{"compound": "an O vacancy near the interface of SiO2 on the polar faces of 4H-SiC", "system": "1.2 Å into the amorphous SiO2 from interface 2, the C face, (000-1), of 4H-SiC against SiO2, total charge 0, reaction: among the atoms of Si-Si + H2, a step that breaks H-H and forms Si-H and Si-H", "method": "r2SCAN+rVV10 + transition-state theory with a kT/h prefactor", "remark": "one path at one site in one model; a more direct path may be much lower; not checked against measurements", "log10 of the zero-point-corrected forward rate per second (at 125 °C)": 1.6, "log10 of the zero-point-corrected forward rate per second (at 400 °C)": 6.4, "log10 of the zero-point-corrected reverse rate per second (at 125 °C)": -21.4, "log10 of the zero-point-corrected reverse rate per second (at 400 °C)": -7.1}
{"compound": "near-interface N DB (backed by 2 Si) in the SiO2/Si3N4 stack", "system": "6.6 Å into the amorphous Si3N4 from interface 2, total charge 0, reaction: N-H → bare N + H on a nearby anion", "method": "HISS + transition-state theory with a kT/h prefactor", "remark": "one path at one site in one model; not checked against measurements", "log10 of the zero-point-corrected forward rate per second (at 125 °C)": -8.6, "log10 of the zero-point-corrected forward rate per second (at 400 °C)": 0.4}
{"compound": "N-vacancy defect near the interface between SiO2 and GaN(1-100)", "system": "6.2 Å into the GaN from interface 1, total charge +2, reaction: H in the N vacancy → the vacancy + H on a nearby anion", "method": "r2SCAN + transition-state theory with a kT/h prefactor", "remark": "one path at one site in one model; a higher saddle may be missing; not checked against measurements", "log10 of the zero-point-corrected forward rate per second (at 125 °C)": -14.8, "log10 of the zero-point-corrected forward rate per second (at 400 °C)": -3.2, "log10 of the zero-point-corrected reverse rate per second (at 125 °C)": 2.2, "log10 of the zero-point-corrected reverse rate per second (at 400 °C)": 6.8}
{"compound": "V_O defect in the vicinity of the interface between HfO2/SiO2 and Si0.75Ge0.25(001) coherently strained to Si", "system": "0.3 Å into the Si0.75Ge0.25 from interface 1, the upper (001) face of Si0.75Ge0.25 against SiO2, total charge 0, reaction: Si-Si + H2S → Si-SH + H-Si", "method": "r2SCAN + transition-state theory with a kT/h prefactor", "remark": "one path at one site in one model; an end point may not be fully relaxed; more than one step, with one saddle converged; not checked against measurements", "log10 of the zero-point-corrected forward rate per second (at 125 °C)": -6.7, "log10 of the zero-point-corrected forward rate per second (at 400 °C)": 1.5}
{"compound": "regular Si-O bond near the interface of HfO2/nitrided SiO2 on Si(001)", "system": "1.4 Å into the amorphous SiO2 from interface 2, the first interface of SiO2 with HfO2, total charge 0, reaction: among the atoms of Si-O + a free H atom, a step that breaks Hf-O and Hf-O and forms Hf-O, Hf-O, Hf-O and O-H", "method": "r2SCAN+rVV10 + transition-state theory with a kT/h prefactor", "remark": "one path at one site in one model; a more direct path may be much lower; the path may cross electronic states; may include a change elsewhere in the stack; not checked against measurements", "log10 of the zero-point-corrected forward rate per second (at 125 °C)": -2.9, "log10 of the zero-point-corrected forward rate per second (at 400 °C)": 3.8}
{"compound": "Si dangling bond (backed by two Si and one O) near the interface of SiO2 on Si(001) under 1.5% biaxial compression", "system": "0.7 Å into the Si from interface 2, total charge 0, reaction: Si• + H2 → Si-H + H", "method": "RPBE + transition-state theory with a kT/h prefactor", "remark": "one path at one site in one model; the released atom ends up bonded, not free; the same calculation in HSE06 missed its lab check", "log10 of the zero-point-corrected forward rate per second (at 125 °C)": 10.5, "log10 of the zero-point-corrected forward rate per second (at 400 °C)": 11.7, "log10 of the zero-point-corrected reverse rate per second (at 125 °C)": 10.3, "log10 of the zero-point-corrected reverse rate per second (at 400 °C)": 11.6}
{"compound": "arsenic dangling bond backed by two gallium atoms in the vicinity of the interface of Al2O3 with arsenic-terminated GaAs(001)", "system": "0.7 Å into the GaAs from interface 1, the upper As-terminated (001) face of GaAs against Al2O3, total charge 0, reaction: among the atoms of As-H + H2O, a step that breaks As-H and O-H and forms As-As, Al-O and H-H", "method": "r2SCAN+rVV10 + transition-state theory with a kT/h prefactor", "remark": "one path at one site in one model; a more direct path may be much lower; not checked against measurements", "log10 of the zero-point-corrected forward rate per second (at 125 °C)": 10.7, "log10 of the zero-point-corrected forward rate per second (at 400 °C)": 11.8, "log10 of the zero-point-corrected reverse rate per second (at 125 °C)": 0.6, "log10 of the zero-point-corrected reverse rate per second (at 400 °C)": 5.9}
{"compound": "an O vacancy near the interface of amorphous HfO2 on amorphous SiO2 (model 2)", "system": "5.4 Å into the amorphous HfO2 from interface 1, total charge 0, reaction: among the atoms of the O vacancy + H2, a step that breaks Hf-H, Hf-H, Hf-H and Hf-O and forms Hf-H, Hf-H, Hf-O, Hf-H and Hf-O", "method": "HSE06 + transition-state theory with a kT/h prefactor", "remark": "one path at one site in one model; a more direct path may be much lower; not checked against measurements", "log10 of the zero-point-corrected forward rate per second (at 125 °C)": -1.7, "log10 of the zero-point-corrected forward rate per second (at 400 °C)": 4.5, "log10 of the zero-point-corrected reverse rate per second (at 125 °C)": -1.2, "log10 of the zero-point-corrected reverse rate per second (at 400 °C)": 4.8}
{"compound": "regular Hf-O bond near the interface of HfO2 on GaAs(110)", "system": "1.8 Å into the amorphous HfO2 from interface 1, the upper (110) face of GaAs against HfO2, total charge 0, reaction: Hf-O + H2 → Hf-H + H-O", "method": "RPBE + transition-state theory with a kT/h prefactor", "remark": "one path at one site in one model; the reactants have a lower arrangement; not checked against measurements", "log10 of the zero-point-corrected forward rate per second (at 125 °C)": 1.3, "log10 of the zero-point-corrected forward rate per second (at 400 °C)": 6.3}
{"compound": "normal Si-O bond in the near-interface region of SiO2 on the polar faces of Al0.25Ga0.75N", "system": "1.4 Å into the amorphous SiO2 from interface 2, the N face, (000-1), of Al0.25Ga0.75N against SiO2, total charge 0, reaction: Si-O + H2 → Si-H + H-O", "method": "r2SCAN+rVV10 + transition-state theory with a kT/h prefactor", "remark": "one path at one site in one model; the bonds that change differ from those named; the reactants have a lower arrangement; not checked against measurements", "log10 of the zero-point-corrected forward rate per second (at 125 °C)": -25.5, "log10 of the zero-point-corrected forward rate per second (at 400 °C)": -9.6}
{"compound": "an N vacancy near the interface of amorphous Al2O3 on amorphous Si3N4", "system": "0.3 Å into the amorphous Si3N4 from interface 1, total charge +1, reaction: among the atoms of the N vacancy + H2, a step that breaks Si-Si, Al-O, Al-O and H-H and forms Si-H, Si-H, Al-O and Al-H", "method": "r2SCAN + transition-state theory with a kT/h prefactor", "remark": "one path at one site in one model; a more direct path may be much lower; not checked against measurements", "log10 of the zero-point-corrected forward rate per second (at 125 °C)": 4.0, "log10 of the zero-point-corrected forward rate per second (at 400 °C)": 7.9, "log10 of the zero-point-corrected reverse rate per second (at 125 °C)": -0.9, "log10 of the zero-point-corrected reverse rate per second (at 400 °C)": 5.0}
{"compound": "regular In–O bond near the Al2O3/cation-terminated In0.5Ga0.5As(001) interface", "system": "0.5 Å into the amorphous Al2O3 from interface 1, the upper cation-terminated (001) face of In0.5Ga0.5As against Al2O3, total charge 0, reaction: among the atoms of In-O + H2, a step that breaks As-In, As-In, Ga-O, In-O and H-H and forms In-O, In-O, Ga-H and O-H", "method": "HSE06 + transition-state theory with a kT/h prefactor", "remark": "one path at one site in one model; a more direct path may be much lower; not checked against measurements", "log10 of the zero-point-corrected forward rate per second (at 125 °C)": 6.4, "log10 of the zero-point-corrected forward rate per second (at 400 °C)": 9.3}
{"compound": "oxygen vacancy (V_O) close to the interface between amorphous La2O3 and amorphous SiO2", "system": "1.2 Å into the amorphous SiO2 from interface 1, total charge 0, reaction: Si-Si + H2 → Si-H + H-Si", "method": "r2SCAN+rVV10 + transition-state theory with a kT/h prefactor", "remark": "one path at one site in one model; may include a change elsewhere in the stack; not checked against measurements", "log10 of the zero-point-corrected forward rate per second (at 125 °C)": -15.2, "log10 of the zero-point-corrected forward rate per second (at 400 °C)": -3.5, "log10 of the zero-point-corrected reverse rate per second (at 125 °C)": -18.0, "log10 of the zero-point-corrected reverse rate per second (at 400 °C)": -5.1}
{"compound": "near-interface trivalent germanium (two Ge back bonds, one O back bond), GeO2 on Ge(001)", "system": "0.9 Å into the Ge from interface 1, total charge -1, reaction: Ge-H → H in one of that atom's back bonds", "method": "r2SCAN + transition-state theory with a kT/h prefactor", "remark": "one path at one site in one model; a carrier stays in the bands, so the reacting atoms have another charge; not checked against measurements", "log10 of the zero-point-corrected forward rate per second (at 125 °C)": -3.1, "log10 of the zero-point-corrected forward rate per second (at 400 °C)": 3.7, "log10 of the zero-point-corrected reverse rate per second (at 125 °C)": 5.8, "log10 of the zero-point-corrected reverse rate per second (at 400 °C)": 8.9}
{"compound": "O vacancy near the amorphous Al2O3/β-Ga2O3(-201) interface", "system": "1.0 Å into the amorphous Al2O3 from interface 2, total charge 0, reaction: the O vacancy + H2 → 2 H on its cations", "method": "HSE06 + transition-state theory with a kT/h prefactor", "remark": "one path at one site in one model; not checked against measurements", "log10 of the zero-point-corrected forward rate per second (at 125 °C)": 0.4, "log10 of the zero-point-corrected forward rate per second (at 400 °C)": 5.8, "log10 of the zero-point-corrected reverse rate per second (at 125 °C)": -22.6, "log10 of the zero-point-corrected reverse rate per second (at 400 °C)": -7.9}